First-principles data

We ran r2SCAN on K5RbAu4BrCl in Imm2 (remark: doubtful) and found that its ε<sub>∞</sub> (isotropic average) is 4.689 and its zero-frequency electronic refractive index (directional average) is 2.166.
We ran r2SCAN on Ca8SeSTe6 in Pmm2 and found that its ε<sub>∞</sub> (isotropic average) is 4.426 and its zero-frequency electronic refractive index (directional average) is 2.104.
We ran PBEsol on K2NaTiOF5 in I4mm and found that its ε<sub>∞</sub> (isotropic average) is 2.331, its zero-frequency electronic refractive index (directional average) is 1.527 and its birefringence n<sub>∥</sub> − n<sub>⊥</sub> relative to the optic axis is 0.053.
When RbNaCa2P2 in P4mm is calculated with r2SCAN+D4, the ε<sub>∞</sub> (isotropic average) is 5.339 and the zero-frequency electronic refractive index (directional average) is 2.311.
When Rb<sub>2</sub>ZnCl<sub>4</sub> in I4/mmm, no. 139 is calculated with LDA+U, the ε<sub>∞</sub> (isotropic average) is 2.947, the zero-frequency electronic refractive index (directional average) is 1.717 and the birefringence n<sub>∥</sub> − n<sub>⊥</sub> relative to the optic axis is -0.041.
When SnSi<sub>2</sub>Ge<sub>2</sub>O<sub>9</sub> in C2, no. 5 is calculated with r2SCAN, the ε<sub>∞</sub> (isotropic average) is 3.484 and the zero-frequency electronic refractive index (directional average) is 1.867.
We ran AK13 on Zn2SnGeN4 in I-4 and found that its ε<sub>∞</sub> (isotropic average) is 6.022 and its zero-frequency electronic refractive index (directional average) is 2.454.
We ran r2SCAN on CsNaSe in P4/nmm, no. 129 and found that its ε<sub>∞</sub> (isotropic average) is 3.745, its zero-frequency electronic refractive index (directional average) is 1.935 and its birefringence n<sub>∥</sub> − n<sub>⊥</sub> relative to the optic axis is -0.008.
When BiSbGeO<sub>5</sub> in Cm, no. 8 is calculated with EV93, the ε<sub>∞</sub> (isotropic average) is 4.769 and the zero-frequency electronic refractive index (directional average) is 2.184.
We ran PBEsol on K2HSI in P21/m and found that its ε<sub>∞</sub> (isotropic average) is 2.976 and its zero-frequency electronic refractive index (directional average) is 1.725.
When NaTaF<sub>6</sub> in P4<sub>2</sub>/mcm, no. 132 is calculated with r2SCAN, the ε<sub>∞</sub> (isotropic average) is 2.107, the zero-frequency electronic refractive index (directional average) is 1.452 and the birefringence n<sub>∥</sub> − n<sub>⊥</sub> relative to the optic axis is 0.006.
When PdAg2F6 in P-31m is calculated with PBEsol (remark: doubtful), the ε<sub>∞</sub> (isotropic average) is 9.572 and the zero-frequency electronic refractive index (directional average) is 3.094.
We ran r2SCAN on Na<sub>3</sub>InI<sub>6</sub> in R-3, no. 148 and found that its ε<sub>∞</sub> (isotropic average) is 3.857 and its zero-frequency electronic refractive index (directional average) is 1.964.
When Ca<sub>2</sub>Mg<sub>2</sub>SeS<sub>3</sub> in Amm2, no. 38 is calculated with LDA, the ε<sub>∞</sub> (isotropic average) is 5.347 and the zero-frequency electronic refractive index (directional average) is 2.312.
When AgAlSnTe2S2 in C2 is calculated with PBEsol (remark: doubtful), the ε<sub>∞</sub> (isotropic average) is 9.577 and the zero-frequency electronic refractive index (directional average) is 3.095.
In the lab, unstrained Al2O3 (phase not stated) shows an electronic permittivity of 3.1 and a refractive index of 1.76 (at 500 nm, bulk). When theta-Al<sub>2</sub>O<sub>3</sub> (biaxially strained by -1% in the (001) plane) is calculated with r2SCAN+D4, the ε<sub>∞</sub> (isotropic average) is 2.971 and the zero-frequency electronic refractive index (directional average) is 1.724.
We ran r2SCAN on KRbLaYTe<sub>4</sub> in P2/m, no. 10 and found that its ε<sub>∞</sub> (isotropic average) is 5.612 and its zero-frequency electronic refractive index (directional average) is 2.369.
When Ca2LaNbO6 in C2/m is calculated with PBEsol, the ε<sub>∞</sub> (isotropic average) is 4.750 and the zero-frequency electronic refractive index (directional average) is 2.179.
When CdAgCl<sub>3</sub> in P-31m, no. 162 (constrained to the MgAgCl<sub>3</sub> lattice) is calculated with r2SCAN, the ε<sub>∞</sub> (isotropic average) is 3.694, the zero-frequency electronic refractive index (directional average) is 1.922 and the birefringence n<sub>∥</sub> − n<sub>⊥</sub> relative to the optic axis is -0.092.
We ran AK13 on Ba<sub>5</sub>Bi<sub>2</sub>OTe in P4/mmm, no. 123 and found that its ε<sub>∞</sub> (isotropic average) is 7.228 and its zero-frequency electronic refractive index (directional average) is 2.689.
We ran r2SCAN+D3(BJ) on Mg2Cd4S3Se3 in P3m1 and found that its ε<sub>∞</sub> (isotropic average) is 5.173 and its zero-frequency electronic refractive index (directional average) is 2.275.
When Sr<sub>3</sub>PbSe<sub>4</sub> in P4/mmm, no. 123 (biaxially strained by +0.5% in the (001) plane) is calculated with r2SCAN, the ε<sub>∞</sub> (isotropic average) is 6.751 and the zero-frequency electronic refractive index (directional average) is 2.598.
We ran PBEsol on Li<sub>2</sub>ThSnSe<sub>4</sub> in P2/m, no. 10 (biaxially strained by -1% in the (001) plane) (remark: doubtful) and found that its ε<sub>∞</sub> (isotropic average) is 9.444 and its zero-frequency electronic refractive index (directional average) is 3.073.
When NaCd2InS4 in I-42m is calculated with HLE16, the ε<sub>∞</sub> (isotropic average) is 3.952 and the zero-frequency electronic refractive index (directional average) is 1.988.